Computed values

Crystal, Symmetry, Functional, E_f [eV per atom]
YAgSeTe, R3m, PBE+D3(BJ), -1.01